Task: estimate the TASK result for C on Si's site near the interface of SiO2 on the polar faces of 4H-SiC (1.4 Å into the 4H-SiC from interface 2, the C face, (000-1), of 4H-SiC against SiO2, at a site bonded to 4 C) (remark: one site in one model; includes a wider rearrangement of the stack; the same calculation in HSE06 missed its lab check).
Answer: thermodynamic transition level ε(+2/0) relative to the 4H-SiC valence band maximum 0.27 eV